clean Si(001)-(2×1) apart from the reaction site, reaction GeH3* → GeH2* + H* (decomposition of an adsorbed fragment; the group's H moves to a surface Si atom that is three or more bonds from its site, and its Ge atom bonds to a surface Si atom that is two bonds from its site) at the two atoms of one dimer (Si-GeH3 and Si-H), surface supercell of 2.36 nm² | r2SCAN+rVV10 (remark: its electronic state is in doubt) | change in activation barrier due to zero-point energy: -0.09 eV